## AlB2N2P in I-4m2, -1.2% biaxial strain in the (001) plane
PBEsol results
speed of sound (longitudinal, polycrystalline): 11.84 km s⁻¹
vt (polycrystal): 7.212 km s⁻¹
elastic-constant Debye temperature TD: 1134 K

## trigonal ordered In0.5Al0.5P in P3m1, (0001) in-plane biaxial strain of -1.6%
PBEsol results
speed of sound (longitudinal, polycrystalline): 5.906 km s⁻¹
vt (polycrystal): 3.124 km s⁻¹
elastic-constant Debye temperature TD: 369.5 K

## rhombohedral ordered ZnS0.5Te0.5 in R3m, ε_[0001] = -1.5%, uniaxial
PBEsol results
speed of sound (longitudinal, polycrystalline): 4.371 km s⁻¹
vt (polycrystal): 2.296 km s⁻¹
elastic-constant Debye temperature TD: 267.8 K

## cubic MoNb in Pm-3m
SevenNet-l3i5 (machine-learned potential) results
speed of sound (longitudinal, polycrystalline): 5.473 km s⁻¹
vt (polycrystal): 2.127 km s⁻¹
elastic-constant Debye temperature TD: 278.8 K
experimental value: Nb0.5Mo0.5 (alloy, bcc, Im-3m): Debye temperature 380 K (calorimetric)